Computed values

Formula; Space group; Case; Functional; Remark; Result
L12 ScAl3; -; Ge atom occupying an Al lattice site; r2SCAN meta-GGA; not checked against measurements; "lowest principal elastic dipole moment (positive sign: defect expands the lattice) -1.0 eV; intermediate eigenvalue of the elastic dipole tensor (positive for lattice expansion) -1.0 eV; P_1 (elastic dipole principal values ordered P_1 ≥ P_2 ≥ P_3, positive for dilatation of the crystal) 0.4 eV"
low-density non-crystalline InGaZnO4 (mass density 4.75 g/cm³); -; "O atom (bonded to 2 In and 1 Ga; 2.73 Å from the defect) at an O vacancy holding two H (charge 0; as two H on metals; the missing O was bonded to 1 In, 1 Ga and 1 Zn; nearest metals Ga at 2.0 Å, Zn at 2.2 Å, In at 2.2 Å, Ga at 3.0 Å and Zn at 3.7 Å)"; r2SCAN meta-GGA; "not checked against measurements; a learned potential made the glass; with the core hole its sign may differ"; "initial-state O 1s core-level shift (CLS) from the mean O binding energy in the defect-free film -0.07 eV; O 1s BE shift (initial state only, same atom, defective minus pristine) 0.04 eV"
reaction OH* → H* + O* on Si-terminated tetragonal MoSi2(112) precovered with 14.5 O per nm²; -; 1.24 nm² cell; rev-vdW-DF2; "this method missed its lab check on clean surfaces' barriers; the layer has a lower arrangement that the search missed; the surface itself rearranges; counts from the reactant's rearranged layer; the top may be too high, as its layer is in a higher form than the reactant's; may include a further rebuilding of the surface"; E_TS(covered) − E_TS(clean), both relative to the gas phase -0.02 eV
the aqueous equilibrium [NbOCl(OH)2(H2O)2] + Cl⁻ + H⁺ ⇌ [NbOCl2(OH)(H2O)2] + H2O; -; -; ωB97M-V/C-PCM//B3LYP-D4 with no outer waters and a literature proton hydration energy; not checked against measurements, and ωB97M-V/SMD's mean absolute error on binding constants is 8.1 log units; decimal logarithm of the equilibrium constant K at 25 °C -0.4
hexafluorobutadiene adsorbed on amorphous SiO2 with 4.1 Si-CH3 per nm²; -; coverage 0.69 per nm², intact; r²SCAN+rVV10; "one small patch, and a learned potential made the glass; at best metastable, as a reacted form is lower in r2SCAN+rVV10"; "adsorption-induced deformation energy of the surface 0.04 eV; energy cost of distorting the adsorbate from its free geometry to its adsorbed geometry 0.10 eV; E_int between the deformed adsorbate and surface -0.78 eV; nonlocal vdW term of the adsorption energy -0.53 eV"
HF2⁻ attack with Si–N bond breaking at the Si(OH)2-NH site of a Si(OH)2NH(SiH2NH)3 ring cluster representing silicon nitride in aqueous medium; -; 3 further explicit waters, etchant at 1 mol/L, associative path; ωB97M-V/SMD//B3LYP-D4; this method missed its lab check; "ΔE_el of the Si–N bond-breaking transition state TS3 vs. separated reactants -54.9 kJ mol⁻¹; electronic energy of the exit-channel complex relative to the separated-reactant asymptote -98.7 kJ mol⁻¹"
aqueous-phase Si–N bond cleavage by H2O, aided by F⁻, in the SiN_x model cluster SiF3-N(SiH3)2; -; 3 further explicit waters, etchant at 1 mol/L, an alternative to the lowest path found, associative path; LC-ωPBE-D3(BJ)/SMD//B3LYP-D4; "this method missed its lab check; ωB97M-V's Si-N barriers are far below those from measured etch rates"; ΔG‡(25 °C, largest rise from reactants or any earlier minimum) 74.7 kJ mol⁻¹
rock salt AlN with Lu on 25% of the cation sites; -; stress-free, one quasi-random Al36Lu12N48 cell; r²SCAN+rVV10; -; average volume per cation 19.31 Å^3
gaseous PbI4; -; name: lead tetraiodide; r²SCAN-D4//ωB97X-D3(BJ); not checked against measurements; "vertical ionization energy 8.96 eV; ionization energy (adiabatic) 8.89 eV; adiabatic electron affinity E_ea 3.82 eV"
the reaction Ni(CH3NC(CH2)NCH3)* → Ni* + CH3NC(CH2)NCH3* on Si-terminated NiSi2(111); -; -; optB88-vdW//rev-vdW-DF2; this method puts whole depositions too far uphill; ΔE_r (each adsorbed species calculated separately) -0.31 eV
TiN(100) (clean surface); -; "reaction MoF6 → MoF5* + F* at a full inhibitor layer of aniline (bound by aniline → C6H6N* + ½ H2; 4.5 per nm²), less one molecule per cell,, 1.78 nm² cell"; rev-vdW-DF2//r²SCAN+rVV10; "not checked against measurements; from a constrained structure, not a true saddle; the top may be a constrained point on the way into the layer"; "apparent barrier (transition state vs. separated reactants) -1.03 eV; change in transition-state energy on inhibition, inhibited minus uninhibited, most favourable site on each surface 2.59 eV"
tetragonal (P42/nmc) phase of HfO2 with cation-site Y on 6.25% of cation sites and anion-site F on 3.12% of anion sites; -; stress-free, one quasi-random Hf30Y2O62F2 cell; r²SCAN+rVV10; the tetragonal cell is distorted, and is tetragonal only on average; "effective coordination number (ECN) of Y 7.5; average bond length l_av of Y 2.304 Å; effective coordination number (ECN) of Hf 6.6; average bond length l_av of Hf 2.130 Å; effective coordination number (ECN) of O 3.3; average bond length l_av of O 2.138 Å"
wurtzite GaN alloyed with Sc at 41.7% of cation sites, with Sc filling contiguous (0001) planes in turn; -; stress-free, Ga28Sc20N48 cell; HSE06 hybrid DFT; this method missed its lab check; computed bandgap energy (counting any defect levels) 3.62 eV
rutile TiO2 with 2 Ga_Ti and 1 V_O per 8-f.u. cell; -; lowest arrangement found, (110) film at 0% biaxial strain, space group Cm, the ideal rutile cell's axes a ≤ b, single domain at 0 K and fixed strain; r²SCAN+rVV10 with PBEsol's Born charges and ε∞; "this method missed its lab check; functionals disagree on whether it's polar; for one orientation of the dopants; the cell is polar, so this may be a frozen ferroelectric's response; undoped rutile TiO2 comes out much too soft"; "average total (electronic + ionic) dielectric constant 188; static relative permittivity along the film normal 84.2; static k-value in the a direction 254; static permittivity ε_b 254; static permittivity ε_c 54.7"
P + Ag system (two neutral atoms in free space); -; lowest electronic state found, the interaction energy over the bare nuclei's repulsion; scalar-relativistic r²SCAN; not checked against measurements; "ratio of the interatomic potential to the unscreened nuclear Coulomb repulsion at 2 Å -0.000243; ratio of the interatomic potential to the unscreened nuclear Coulomb repulsion at 2.2 Å -0.000395"
gaseous Ti(OMe)4(NHMe2); -; -; PBE0-D3(BJ); -; "magnitude of the dipole moment 1.22 D; E_HOMO -7.15 eV; computed ΔE_HOMO-LUMO 6.39 eV; zero-point vibrational correction 688.2 kJ mol⁻¹; standard molar entropy at 298 K 613 J/(mol K); harmonic ν̃ of the most intense IR band 1149 cm⁻¹"
aqueous conversion of [Au(C2H3N3)(OH)] (linear, singlet, ligand bound by 1 ring N, protonated at ring N) to [Au(C2H2N3)(H2O)] (linear, singlet, ligand bound by 1 ring N); -; "balanced by liquid water; ligand, in any protonation state: 1,2,4-triazole"; r²SCAN-D4/SMD//B3LYP-D4 with no outer waters; not checked against measurements; standard ΔG at 25 °C 12.2 kJ mol⁻¹
sulfur-doped InAs (F-43m) with a dopant concentration of 2.8×10²⁰ atoms/cm³ (1.56% of the arsenic replaced); -; periodic array of neutral dopants, at the undoped r2SCAN+rVV10 lattice, no spin-orbit coupling; r2SCAN meta-GGA; not checked against measurements; "energy shift of the top of the valence band on doping, with the cores of the host atoms lined up -0.031 eV; band-unfolding weight of the VBM state 98 %; fraction of the valence band edge state on sulfur 0.4 %; energy shift of the bottom of the conduction band on doping, with the cores of the host atoms lined up -0.054 eV; retained spectral weight at the conduction band minimum (CBM) 99 %; atom-projected weight of S at the conduction band edge E_C 0.8 %"
monoclinic HfO2; P21/c; Mn atom occupying a Hf lattice site, net spin 4 μB at charge -1 and 5 μB at charge -2; r2SCAN meta-GGA; such energies were too low in their lab check; "vertical photoluminescence energy for electron capture at charge -1 0.76 eV; Franck-Condon photoionization energy for electron release from charge -2 3.36 eV"
a-MoO3 surface (4.1 OH nm⁻²) representing the native oxide of molybdenum; -; reaction O-H* + MoOF4 → O-MoOF3* + HF, 1.46 nm² cell; r²SCAN+rVV10; "this method missed its lab check on barriers; a lower path may exist; from a constrained structure, not a true saddle; one patch of a glass that a learned potential made"; "activation energy E_a referenced to the adsorbed state 0.65 eV; apparent barrier (transition state vs. separated reactants) -0.41 eV"
gas-phase ion-pair formation e⁻ + ZrCl3(OtBu) → ZrCl2(OtBu)⁺ + Cl⁻ + e⁻; -; -; ωB97M-V//ωB97X-D3(BJ); not checked against measurements; thermochemical threshold E_th(0 K) 8.37 eV
otherwise clean GaAs(111)A-2×2; -; reaction H* + H* → H2(g) (recombinative desorption) at two bonded surface atoms (Ga-H and As-H), 1.66 nm² cell; transition-state theory on HSE06-D3(BJ)//r²SCAN+rVV10; "r2SCAN+rVV10 missed its lab check on barriers; a higher saddle may lie on the way"; "log k (base 10, s⁻¹), 400 °C 3.5; log k (base 10, s⁻¹), 550 °C 5.3; log k (base 10, s⁻¹), 700 °C 6.5"
P21/c-phase Hf0.5Zr0.5O2 doped with silicon (6.25% of cations) and containing uncompensated oxygen vacancies (1.56% of oxygen sites); -; stress-free, one quasi-random Hf15Zr15Si2O63 cell; r²SCAN+rVV10; -; "theoretical density 7.707 g/cm³; effective frequency of the polar phonons 349 cm⁻¹"
an isolated pair of neutral S and Tl atoms; -; lowest electronic state found, relative to the separate atoms; scalar-relativistic ωB97M-V; "not checked against measurements; lacks spin-orbit coupling, which matters here"; "energy relative to the separated atoms at R = 1 Å 147.2 eV; energy relative to the separated atoms at R = 1.1 Å 94.63 eV; energy relative to the separated atoms at R = 1.2 Å 61.52 eV; energy relative to the separated atoms at R = 1.3 Å 39.87 eV; energy relative to the separated atoms at R = 1.4 Å 25.34 eV; energy relative to the separated atoms at R = 1.5 Å 15.48 eV"